At the HSE06 level, K2Cu2GeS4 in P1 shows a formation energy of -0.8 eV atom⁻¹. At the r²SCAN level, LiOsO3 in Pnnm shows a formation energy of -1.5 eV atom⁻¹. According to r²SCAN, Sr₂Hg₄TlSn in P4/mmm, #123 has a formation energy of -0.4 eV atom⁻¹. According to HSE06+D3, Na₂LiAuO₂ in Ibam, #72 has a formation energy of -1.2 eV atom⁻¹.